First-principles data

Crystal  Theory  Remark  Co-F bond length in the transition state (breaking bond) [angstrom]  Magnitude of the TS imaginary frequency with the slab atoms held fixed [cm⁻¹]  net charge on the adsorbate at the saddle point (Bader partitioning) [e]  Zero-point energy correction to the forward activation energy [eV]
surface reaction CoH(PF2)(PF3)_ads → CoH(PF2)_ads + PF3_ads at the Al/Co-terminated (110) surface of CoAl  rev-vdW-DF2  an earlier saddle may be higher  4.48  92  -1.43  -0.04